## BaZrO3 (perovskite), epitaxial (001) film, -3% in-plane biaxial strain, I4/mcm symmetry
LDA results
remark: not checked against measurements
strain energy relative to the stress-free cell: 115.0 meV per formula unit
mean in-plane stress (positive if tensile): -9.5 GPa

## rutile-structured TiO2, epitaxial (111) film, +0.5% in-plane biaxial strain, C2/c symmetry
r2SCAN+rVV10 results
remark: not checked against measurements; its symmetry isn't settled
strain energy relative to the stress-free cell: 2.2 meV per formula unit
mean in-plane stress (positive if tensile): 2.0 GPa

## BaTiO3 (perovskite), (001)-oriented film, in-plane lattice constants fixed to those of SrRuO3, space group P4mm
r2SCAN+rVV10 results
remark: not checked against measurements
strain energy relative to the stress-free cell: 33.3 meV per formula unit
mean in-plane stress (positive if tensile): -4.5 GPa
imposed biaxial strain (positive if tensile): -2.40 %

## rutile-structured TiO2, (100) film strained 50% of the way to the lattice of IrO2, space group Pnn2
GGA-PBEsol results
remark: not checked against measurements; functionals give different space groups
strain energy relative to the stress-free cell: 39.0 meV per formula unit
mean in-plane stress (positive if tensile): 4.5 GPa
strain imposed on the film's plane through the basal lattice constant (positive if tensile): -1.31 %
strain imposed on the film's plane through lattice constant c (positive if tensile): 3.66 %